{"compound": "Rh4Al", "space_group": "I4/m", "system": "Sn substituting for Al (SnAl), Sn doping level: 16.7%", "method": "HSE", "density of states within about 0.4 eV of the Fermi energy [states/eV per atom]": 0.589}
{"compound": "Sr2Pd4ZnP3", "space_group": "C222", "system": "Au substituting for Pd (AuPd) (site 1 of 3), substituted fraction x = 1/12", "method": "OFR2", "density of states within about 0.4 eV of the Fermi energy [states/eV per atom]": 0.464}
{"compound": "CsTe2O6", "space_group": "Fd-3m", "system": "neutral Cs interstitial (Cs_{i}), 36-atom supercell", "method": "GGA-PBEsol", "density of states within about 0.4 eV of the Fermi energy [states/eV per atom]": 0.098}
{"compound": "La2IrAu3Ga4", "space_group": "P-4m2", "system": "neutral Ga vacancy (VGa) (site 1 of 3), 30-atom supercell", "method": "r2SCAN+rVV10", "density of states within about 0.4 eV of the Fermi energy [states/eV per atom]": 0.546}
{"compound": "Mg3ZrAu2", "space_group": "Pmc21", "system": "neutral Au-on-Mg antisite (next to 5 Au, 4 Mg and 4 Zr), 24-atom cell", "method": "GGA-PBEsol", "density of states within about 0.4 eV of the Fermi energy [states/eV per atom]": 0.491}
{"compound": "ZnGaSnSb3", "space_group": "Imm2", "system": "neutral Sn-on-Ga antisite, 30-atom cell", "method": "HSE", "remark": "doubtful", "density of states within about 0.4 eV of the Fermi energy [states/eV per atom]": 0.142}
{"compound": "Sr2Au3CuGa4", "space_group": "C222", "system": "neutral N interstitial (N_{i}), 30-atom supercell", "method": "AM05", "density of states within about 0.4 eV of the Fermi energy [states/eV per atom]": 0.396}
{"compound": "TaPd6Bi", "space_group": "P4/mmm", "method": "r2SCAN+SOC", "density of states within about 0.4 eV of the Fermi energy [states/eV per atom]": 0.484}
{"compound": "ordered LaIr2Ge0.5Si1.5", "space_group": "P-4m2", "system": "neutral Si vacancy (VSi) (5-fold site), 30-atom supercell", "method": "GGA-PBEsol", "density of states within about 0.4 eV of the Fermi energy [states/eV per atom]": 0.519}
{"compound": "Ir3InB", "space_group": "Pm-3m", "system": "neutral In vacancy, 40-atom cell", "method": "GGA-PBEsol", "density of states within about 0.4 eV of the Fermi energy [states/eV per atom]": 0.444}
{"compound": "Ti3V2C5", "space_group": "C2/m", "method": "rMS-RPBEl", "density of states within about 0.4 eV of the Fermi energy [states/eV per atom]": 0.336}
{"compound": "Ti2GeN", "space_group": "R-3m", "method": "HSE", "density of states within about 0.4 eV of the Fermi energy [states/eV per atom]": 0.500}
{"compound": "Hf2Ru6B", "space_group": "Fm-3m", "system": "Cl substituting for B, 1 in 4", "method": "optB86b-vdW", "density of states within about 0.4 eV of the Fermi energy [states/eV per atom]": 0.986}
{"compound": "Fe5Ge3", "space_group": "Im-3m", "method": "DFT-LDA", "density of states within about 0.4 eV of the Fermi energy [states/eV per atom]": 0.849, "near-E_F spin polarization [%]": 13.31, "largest single-site spin moment (m_max) [μB]": 2.492, "measured": "Fe5Ge3 (B8_2, P63/mmc): ordered moment = 1.3 μB (for Fe, 0 K, 2a site)"}
{"compound": "YScInAl", "space_group": "F-43m", "system": "neutral Y vacancy (VY), 32-atom supercell", "method": "HSE", "density of states within about 0.4 eV of the Fermi energy [states/eV per atom]": 0.443}
{"compound": "SrMgAlSn2", "space_group": "I-4m2", "system": "Bi substituting for Sn (BiSn), substituted fraction x = 1/10", "method": "MGGAC", "density of states within about 0.4 eV of the Fermi energy [states/eV per atom]": 0.277}
{"compound": "paolovite (Pd2Sn)", "system": "Co substituting for Sn (CoSn), substituted fraction x = 1/8", "method": "HSE", "density of states within about 0.4 eV of the Fermi energy [states/eV per atom]": 0.252, "near-E_F spin polarization [%]": -3.24, "net magnetic moment of the simulation cell (spin only) [μB]": 2.794, "largest single-site spin moment (m_max) [μB]": 2.607}
{"compound": "Fe3Si", "space_group": "Fm-3m", "system": "Au substituting for Si, 1 in 8", "method": "optPBE-vdW", "density of states within about 0.4 eV of the Fermi energy [states/eV per atom]": 0.968, "near-E_F spin polarization [%]": -8.79, "net magnetic moment of the simulation cell (spin only) [μB]": 42.66, "largest single-site spin moment (m_max) [μB]": 2.530}
{"compound": "Ta4AlGe", "space_group": "I422", "method": "HSE", "density of states within about 0.4 eV of the Fermi energy [states/eV per atom]": 0.455}
{"compound": "ordered BaMgAuSi1.5Ge0.5", "space_group": "C2", "method": "OFR2", "density of states within about 0.4 eV of the Fermi energy [states/eV per atom]": 0.291}
{"compound": "Ta6Mo", "space_group": "R-3m", "method": "HISS", "density of states within about 0.4 eV of the Fermi energy [states/eV per atom]": 0.859}
{"compound": "Co2Ni3Si10", "space_group": "I4/mmm", "system": "Ge substituting for Si (site 1 of 3), 5% Ge", "method": "HSE", "density of states within about 0.4 eV of the Fermi energy [states/eV per atom]": 0.129}
{"compound": "FeCoNi2", "space_group": "P4/mmm", "system": "neutral Fe-on-Ni antisite, 32-atom cell", "method": "GGA-PBEsol", "density of states within about 0.4 eV of the Fermi energy [states/eV per atom]": 0.885, "near-E_F spin polarization [%]": -41.34, "net magnetic moment of the simulation cell (spin only) [μB]": 45.73, "largest single-site spin moment (m_max) [μB]": 2.717}
{"compound": "Sc4GeN3", "space_group": "P63/mmc", "system": "Sn substituting for Ge, 1 in 6", "method": "GGA-PBEsol", "density of states within about 0.4 eV of the Fermi energy [states/eV per atom]": 0.194}
{"compound": "Ti2Ni3Cu3", "space_group": "R32", "system": "neutral B interstitial (B_{i}), 32-atom supercell", "method": "HISS", "density of states within about 0.4 eV of the Fermi energy [states/eV per atom]": 0.267}
{"compound": "RhBiS2", "space_group": "R-3m", "system": "Mn substituting for Rh (MnRh), Mn doping level: 14.3%", "method": "HISS", "density of states within about 0.4 eV of the Fermi energy [states/eV per atom]": 0.162, "near-E_F spin polarization [%]": 16.16, "net magnetic moment of the simulation cell (spin only) [μB]": 4.672, "largest single-site spin moment (m_max) [μB]": 4.483}
{"compound": "CaRh2GaSi", "space_group": "I4mm", "system": "Zn substituting for Si (ZnSi), substituted fraction x = 1/5", "method": "HSE", "density of states within about 0.4 eV of the Fermi energy [states/eV per atom]": 0.318}
{"compound": "Sr2CoCuP2", "space_group": "P-6m2", "system": "neutral P antisite on the Cu site (PCu), 24-atom supercell", "method": "GGA-PBEsol", "density of states within about 0.4 eV of the Fermi energy [states/eV per atom]": 0.602, "near-E_F spin polarization [%]": -19.88, "largest single-site spin moment (m_max) [μB]": 0.697}
{"compound": "NbW2MoS8", "space_group": "Pmm2", "system": "neutral W vacancy (VW) (site 1 of 2), 24-atom supercell", "method": "optB88-vdW", "density of states within about 0.4 eV of the Fermi energy [states/eV per atom]": 0.565}
{"compound": "BaCa6Mg2", "space_group": "P4/mmm", "system": "neutral Ca vacancy (VCa) (site 3 of 3), 36-atom supercell", "method": "optPBE-vdW", "density of states within about 0.4 eV of the Fermi energy [states/eV per atom]": 1.260}
{"compound": "WRhNi4", "space_group": "F-43m", "method": "SG4", "density of states within about 0.4 eV of the Fermi energy [states/eV per atom]": 1.067}
{"compound": "Zr6RuSn2", "space_group": "P-62m", "system": "neutral Zr-on-Sn antisite, 27-atom cell", "method": "r²SCAN", "density of states within about 0.4 eV of the Fermi energy [states/eV per atom]": 0.979}